DFT results

CoSi2(111) terminating in a Si-Co-Si sandwich layer, without adsorbates, reaction Hf(NMe2)4 → C8H23HfN4* + H* (by C-H scission; Hf(NMe2)4 = tetrakis(dimethylamido)hafnium) at a full inhibitor layer of butanethiol (bound by BuSH → C4H9S* + H*; 3.6 per nm²), less one molecule per cell,, 1.10 nm² cell, gas at 10 Pa by transition-state theory on optB88-vdW//r2SCAN+rVV10 (remark: not checked against measurements; other bonds change too; with estimated vibrations) → log10 of the reverse rate constant in s⁻¹ (250 °C) 6.7